First-principles data

According to r²SCAN with independent particles and HSE06's gap, BBaHO₃ (P2₁/c) (gap: HSE06, wavelength: 589, thickness: 500) has a polarization-dependent absorption edge shift of 0.59 eV, an absorption coefficient at 589 nm of 0.00 per μm, an ε∞ (IPA) of 2.90 and an Abbe number of 63.3.
According to r²SCAN with independent particles and G0W0's gap, BMo₂O₁₂Sb₃ (P1) (gap: G0W0, wavelength: 589, thickness: 500) has a polarization-dependent absorption edge shift of 0.26 eV, an absorption coefficient at 589 nm of 0.00 per μm, a theoretical maximum solar cell efficiency for a film 500 nm thick of 0.0 %, an ε∞ (IPA) of 4.20 and an Abbe number of 23.5.